First-principles data

Formula; Space group; Case; Functional; Remark; Result
Cu1 Pd2 Sn1; P4/mmm; -; r²SCAN-L; -; "electronic density of states near the Fermi level (within about 0.2 eV) 0.418 states/eV per atom; avg. Fermi velocity vF 6.547 10⁵ m/s"
Pt2 S2 Te4 Zr1; P3m1; at 1.5 GPa; r²SCAN+rVV10; -; electronic density of states near the Fermi level (within about 0.2 eV) 0.382 states/eV per atom
TaNb4Mo; Cmmm; -; DFT-LDA; -; electronic density of states near the Fermi level (within about 0.2 eV) 1.222 states/eV per atom
Cl1 Se1 V1; C2/m; -; HSE06+D3(BJ); doubtful: the run may have ended in a false, metastable or unconverged electronic or spin state; "electronic density of states near the Fermi level (within about 0.2 eV) 0.128 states/eV per atom; spin polarization around the Fermi energy -0.34 %; largest single-site spin moment (m_max) 0.620 Bohr magnetons"
CsRbHg2Bi2; P4mm; -; DFT (PBEsol); -; "electronic density of states near the Fermi level (within about 0.2 eV) 0.371 states/eV per atom; Hill shear modulus 6.40 GPa; Young's modulus (Voigt–Reuss–Hill average) 16.82 GPa; c11 25.77 GPa; c12 7.73 GPa; c13 12.01 GPa"
Au1 In2 Rh1; P4/mmm; -; optB86b-vdW; -; "electronic density of states near the Fermi level (within about 0.2 eV) 0.465 states/eV per atom; avg. Fermi velocity vF 6.564 10⁵ m/s"
C4 Hf3 Ta1; Pmmm; -; optB88-vdW; -; electronic density of states near the Fermi level (within about 0.2 eV) 0.205 states/eV per atom
Nb3B2; P4/mbm; -; HSE06 hybrid DFT; -; electronic density of states near the Fermi level (within about 0.2 eV) 0.216 states/eV per atom
In1 Pt1 Ru2; I4/mmm; -; SG4; -; "electronic density of states near the Fermi level (within about 0.2 eV) 0.986 states/eV per atom; avg. Fermi velocity vF 3.009 10⁵ m/s"
In1 Zn1; I4_1/amd; -; r2SCAN meta-GGA; -; "electronic density of states near the Fermi level (within about 0.2 eV) 0.330 states/eV per atom; avg. Fermi velocity vF 16.17 10⁵ m/s; direction-averaged Drude plasma frequency 11.35 eV; bare in-plane plasma frequency ωp,ab 10.87 eV; bare c-axis plasma frequency ωp,c 12.26 eV; direction-averaged resistivity scaling figure of merit (ρ0λ) 6.514 10⁻¹⁶ Ω m²"
Cr1 Cu1 Nb2; Fm-3m; -; r²SCAN+rVV10; -; electronic density of states near the Fermi level (within about 0.2 eV) 0.794 states/eV per atom
NbZrCu2; P4mm; -; DFT (PBEsol); -; "electronic density of states near the Fermi level (within about 0.2 eV) 0.469 states/eV per atom; avg. Fermi velocity vF 4.411 10⁵ m/s; Hill shear modulus 43.24 GPa; Young's modulus (Voigt–Reuss–Hill average) 118.6 GPa; c11 178.9 GPa; c12 131.2 GPa"
At3 In2; I4_1/amd; -; DFT (PBEsol); doubtful: the k-mesh, or the interpolation on it, may be too coarse; electronic density of states near the Fermi level (within about 0.2 eV) 0.179 states/eV per atom
Ni2 Si2 Zr1; I4/mmm; +1.5% uniaxial strain along [001]; DFT (PBEsol); -; "electronic density of states near the Fermi level (within about 0.2 eV) 0.635 states/eV per atom; direction-averaged Drude plasma frequency 5.125 eV; bare in-plane plasma frequency ωp,ab 4.476 eV; bare c-axis plasma frequency ωp,c 6.223 eV; direction-averaged resistivity scaling figure of merit (ρ0λ) 9.704 10⁻¹⁶ Ω m²; in-plane ρλ product 11.63 10⁻¹⁶ Ω m²"
Cu1 Ge2 Mn1 Y1; I-4m2; +1.5% uniaxial strain along [110], other dimensions held; HISS; -; "electronic density of states near the Fermi level (within about 0.2 eV) 0.308 states/eV per atom; spin polarization around the Fermi energy -49.91 %; largest single-site spin moment (m_max) 4.237 Bohr magnetons; strain-induced change in total energy 1.945 meV atom⁻¹; uniaxial stress (tension positive) 2.253 GPa"
infinite-layer SrCuO2; -; -; r2SCAN meta-GGA; -; "electronic density of states near the Fermi level (within about 0.2 eV) 0.175 states/eV per atom; avg. Fermi velocity vF 6.890 10⁵ m/s; Hill shear modulus 74.01 GPa; Young's modulus (Voigt–Reuss–Hill average) 185.2 GPa; c11 272.3 GPa; c12 122.7 GPa"